compound & symmetry & case & functional & result \\
\hline
ordered CdS₀.₅Se₀.₅ & I4̄2d, tetragonal & neutral He interstitial, calculated in a cell of 40 atoms & r2SCAN+D4 & theoretical widest gap near the Fermi level 1.342 eV; theoretical gap between filled and empty levels 1.342 eV \\
AgKCsSb & P2₁/m, monoclinic & substitutional Ge impurity at the Sb site, on 1 of 8 sublattice sites & B1WC & theoretical widest gap near the Fermi level 1.208 eV; theoretical gap between filled and empty levels 1.208 eV; net spin moment of the cell 1 μB; largest spin moment on one atom 0.234 μB \\
V₂HfBaO₈ & P3̄m1, trigonal & substitutional Nb impurity at the vanadium site, on 1 of 6 sublattice sites & HISS & theoretical widest gap near the Fermi level 5.525 eV; theoretical gap between filled and empty levels 5.525 eV \\
Au₃CsS₂ & P3̄m1, trigonal & - & LDA & theoretical widest gap near the Fermi level 2.413 eV; theoretical gap between filled and empty levels 2.413 eV \\